According to harmonic transition-state theory on r2SCAN+rVV10//rev-vdW-DF2, CH₃CO(a) → CH₃(a) + CO(a) on the molybdenum (111) surface (remark: the same calculation in rev-vdW-DF2 missed its lab check on barriers) has a log₁₀ of the forward rate constant k_f (s⁻¹) at 200 °C of 6.6, a log₁₀ of the forward rate constant k_f (s⁻¹) at 300 °C of 7.8, a log₁₀ of the forward rate constant k_f (s⁻¹) at 400 °C of 8.7 and a 300 °C reverse rate constant per site at unit coverages, log10(k/s⁻¹) of 2.5.
At the harmonic transition-state theory on rev-vdW-DF2 level, c-[C(C(C)(CH))CHCHC(CH₂)CHCH]* + O* → c-[C(C(C)₂)CHCHC(CH₂)CHCH]* + OH* on Ru(0001) (remark: this method missed its lab check on barriers) shows a log10(k_f/s⁻¹) at 200 °C, per site at unit coverages of -2.1, a log10(k_f/s⁻¹) at 300 °C, per site at unit coverages of 0.7, a log10(k_f/s⁻¹) at 400 °C, per site at unit coverages of 2.6 and a 300 °C reverse rate constant per site at unit coverages, log10(k/s⁻¹) of 5.5.